Calculated properties

With HSE06-D3//r²SCAN+rVV10, we obtain for NH3 adsorbed on AlN(0001), with OH on three in four of the top Al atoms and H2O on the rest (coverage 1.00 per nm², reacted: NH4 (with H from the surface, unbound)) (remark: not checked against measurements; the slab has an unscreened polarization field; the surface is metastable, as it has a lower form; other products may be lower) a reactive adsorption energy from the gas (negative if exothermic) of -0.87 eV.
With scalar-relativistic Hartree-Fock, we obtain for the La + Au system (two neutral atoms in free space) (b = 0 trajectory on the lowest electronic state found, as a function of relative translational energy) (remark: not checked against measurements) a classical turning point at 1000 eV of 0.782 Å and a classical turning point at 3000 eV of 0.576 Å.
Calculations on the decomposition of CH3CHCH* to CH3CCH* and H* on the Sc/Si-terminated (010) surface of ScSi indexed with c < a < b with harmonic transition-state theory on RPBE//rev-vdW-DF2 (remark: the program warned about an electronic state) yield a 200 °C forward rate constant, log10(k/s⁻¹) of 1.3, a 300 °C forward rate constant, log10(k/s⁻¹) of 3.5, a 400 °C forward rate constant, log10(k/s⁻¹) of 5.0 and a log10 k_b (s⁻¹ per site, unit coverages) at 300 °C of 8.3.
Calculations on an O vacancy (charge +2; 5.2 Å into the amorphous InGaZnO4 from the interface; nearest its centre are In at 2.1 Å, O at 2.2 Å and O at 2.4 Å) in a stack of all-amorphous HfO2-on-InGaZnO4 stack with PBEsol on HSE06 geometries (remark: atoms' shifts narrowly missed their lab check; one small model of the interface; includes a wider rearrangement of the stack; atoms move off their sites) yield an initial-state shift in the 1s binding energy of one oxygen atom caused by the defect centered 2.7 Å away of 0.58 eV, an initial-state shift in the 1s binding energy of one oxygen atom caused by the defect centered 2.8 Å away of 0.72 eV, an initial-state shift in the 2p binding energy of one gallium atom caused by the defect centered 2.9 Å away of -0.14 eV, an initial-state shift in the 1s binding energy of one oxygen atom caused by the defect centered 3.1 Å away of 0.26 eV, an initial-state shift in the 1s binding energy of one oxygen atom caused by the defect centered 3.3 Å away of 0.43 eV and an initial-state shift in the 1s binding energy of one oxygen atom caused by the defect centered 3.5 Å away of 0.31 eV.
Calculations on the Zr + I system (two neutral atoms in free space) (collision treated classically, repulsive wall only, lowest state found, as a function of relative translational energy) with scalar-relativistic PBE0 (remark: not checked against measurements) yield a diffusion cross-section Q⁽¹⁾ at E = 100 eV of 5.78 Å², a diffusion cross-section Q⁽¹⁾ at E = 300 eV of 3.55 Å², a diffusion cross-section Q⁽¹⁾ at E = 1000 eV of 1.91 Å² and a diffusion cross-section Q⁽¹⁾ at E = 3000 eV of 1.02 Å².
Calculations on an ordered monolayer of the thiol C11H24OS (R-SH → RS* + ½ H2, R = 11-hydroxyundecyl) on (110) face of bare tungsten (grafting density 4.04 molecules/nm², 2 per simulation cell) with rev-vdW-DF2 (remark: this kind of calculation missed its lab check; such changes were mostly too negative) yield a work function change upon coating of -1.70 eV.
With r²SCAN ΔSCF on r²SCAN+rVV10 geometries, we obtain for a C atom (bonded to O and 2 C, and to Ru of the surface; C-O 1.39 Å, C-C 1.47 to 1.52 Å, C-surface Ru 2.19 Å) of intact adsorbed hexafluoroacetylacetone (enol) on bare Ru(0001) (coverage 0.99 per nm²) (remark: its lab check passed, but had no case like this) a C 1s core-electron binding energy (CEBE) from E_F on a scale anchored to one measured line of 285.23 eV.
Calculations on the elementary step *Hf(NH2)I2 → *Hf(HI)(NH)I on the Hf/N-terminated (100) surface of HfN with optB88-vdW//rev-vdW-DF2 (remark: the same calculation in rev-vdW-DF2 missed its lab check; the program warned about an electronic state) yield an E_a from the adsorbed reactant of 2.30 eV.